Computed values

tetragonal SrCu$_2$Si$_2$ (space group No. 139) | r²SCAN | calculated band gap: 0.00 eV
tetragonal SrCa$_2$Cu (space group No. 99), on the lattice of SrCa2Au | TM | calculated band gap: 0.00 eV
YSc3Al4Sn4 (space group Cm) | GGA-PBEsol | density of states within about 0.4 eV of the Fermi level: 0.417 states/eV per atom | shear modulus (Hill average): 33.17 GPa | Young's modulus (Hill average): 86.71 GPa | Poisson's ratio (Hill average): 0.307 | longitudinal speed of sound in a polycrystal: 4.769 km/s | transverse speed of sound in a polycrystal: 2.518 km/s
trigonal FrAg$_3$S$_2$ (space group No. 164) | PBEsol0 | calculated band gap: 3.61 eV
Zr3SSe5 (space group P3m1) | PET-OMAD-S+D3(BJ) (machine-learned potential) | lowest optical phonon at the zone centre (negative if imaginary): 32.58 cm⁻¹
orthorhombic ordered SrSe$_{0.8}$Te$_{0.2}$ (space group No. 71), +1.2% uniaxial strain along [001] | r²SCAN (remark: without LO-TO splitting) | highest zone-center phonon: 175 cm-1
SrAuZn3 (space group I4mm) | PET-OMAD-S (machine-learned potential) | volume: 20.1 Å³/atom
tetragonal Sr$_2$Au$_2$MgO$_2$Se$_2$ (space group No. 139) | MACE-MPA-0+D3(BJ) (machine-learned potential) | elastic constant C44: 23.36 GPa | Poisson's ratio (Hill average): 0.319 | longitudinal speed of sound in a polycrystal: 3.990 km/s | transverse speed of sound in a polycrystal: 2.058 km/s | elastic Debye temperature: 263.9 K